First-principles data

| compound | symmetry | system | method | energy of formation [eV] |
|---|---|---|---|---|
| Ag2MgGeS4 | I-4 | neutral S vacancy, S-rich | DFT-r2SCAN | 2.25 |
| anosovite-type Ta3N5 | - | neutral vacant N site (Va_N), in the nitrogen-rich limit | DFT-r2SCAN | 2.91 |
| Zn2MgTe3 | Cc | neutral vacant Mg site (Va_Mg), in the magnesium-rich limit | DFT-r2SCAN | 3.91 |
| Na2SiO3 | Cmc21 | neutral vacant Si site (Va_Si), in the silicon-rich limit | DFT-r2SCAN | 12.67 |
| BiAuNa2 | Cmcm | neutral vacant Bi site (Va_Bi), in the bismuth-rich limit | DFT-r2SCAN | 1.94 |
| defect chalcopyrite Ga2ZnTe4 | I-4 | neutral vacant Te site (Va_Te), in the tellurium-rich limit | r2SCAN+rVV10 | 2.42 |
| Sr4TiN4 | P-1 | neutral N vacancy, N-rich | DFT-r2SCAN | 2.91 |
| Cd2MgSe3 | Imm2 | neutral vacant Se site (Va_Se), in the selenium-rich limit | DFT-HSE06 | 3.30 |
| InMn7N2 | P4/mmm | neutral vacant N site (Va_N), in the nitrogen-rich limit | DFT-r2SCAN | 1.71 |
| V4MgO10 | P-1 | neutral vacant vanadium site (Va_V), in the vanadium-rich limit | r2SCAN+U | 6.36 |
| Ga2Mg3Se6 | C2 | neutral vacant Mg site (Va_Mg), in the magnesium-rich limit | r2SCAN+rVV10 | 4.64 |
| Zr2HfN2 | Immm | neutral vacant N site (Va_N), in the nitrogen-rich limit | DFT-r2SCAN | 4.03 |
| RbVN2 | I-42d | neutral V vacancy, V-rich | DFT-r2SCAN | 8.09 |
| GaBa2GeN | P21/m | neutral vacant N site (Va_N), in the nitrogen-rich limit | DFT-r2SCAN | 1.41 |
| RbLaSe2 | R-3m | neutral La vacancy, La-rich | r2SCAN+rVV10 | 9.35 |
| ScCuS2 | P3m1 | neutral vacant S site (Va_S), in the sulfur-rich limit | DFT-r2SCAN | 3.31 |
| WBi6O12 | R-3 | neutral vacant O site (Va_O), in the oxygen-rich limit | DFT-r2SCAN | 3.21 |
| Zr3Sc2N4 | P-3m1 | neutral vacant N site (Va_N), in the nitrogen-rich limit | DFT-r2SCAN | 4.29 |
| BaMnF4 | Cmc21 | neutral Mn vacancy, Mn-rich | r2SCAN+U | 4.62 |
| Ca4In2O | I41/amd | neutral Ca vacancy, Ca-rich | r2SCAN+rVV10 | 0.78 |
| ZnPrCsTe3 | Cmcm | neutral vacant Zn site (Va_Zn), in the zinc-rich limit | DFT-r2SCAN | 2.22 |
| Heusler ScPd2In | Fm-3m | neutral In vacancy, In-rich | DFT-r2SCAN | 2.71 |
| IrSc2O6 | P321 | neutral vacant O site (Va_O), in the oxygen-rich limit | DFT-r2SCAN | 3.08 |
| AlMg2AgSe4 | Pmn21 | neutral vacant Mg site (Va_Mg), in the magnesium-rich limit | r2SCAN+rVV10 | 5.18 |
| NiLaO3 | R-3c | neutral vacant O site (Va_O), in the oxygen-rich limit | DFT-PBEsol | 2.17 |
| Bi2SiO5 | Cmc21 | neutral vacant Si site (Va_Si), in the silicon-rich limit | DFT-r2SCAN | 10.80 |
| W4Gd2O15 | P21/c | neutral vacant W site (Va_W), in the tungsten-rich limit | DFT-r2SCAN | 11.80 |
| CuEr4S3 | Pm-3m | neutral vacant Cu site (Va_Cu), in the copper-rich limit | DFT-r2SCAN | 0.53 |
| Ga2Sr3O6 | I4/mmm | neutral vacant O site (Va_O), in the oxygen-rich limit | r2SCAN+rVV10 | 4.81 |
| Nb6Mg3O11 | P-3m1 | neutral vacant O site (Va_O), in the oxygen-rich limit | DFT-HSE06 | 5.15 |
| BiPd2BaSb | P21/m | neutral vacant Ba site (Va_Ba), in the barium-rich limit | r2SCAN+rVV10 | 4.29 |
| In2CuPS2 | I-4m2 | neutral vacant Cu site (Va_Cu), in the copper-rich limit | r2SCAN+rVV10 | 0.62 |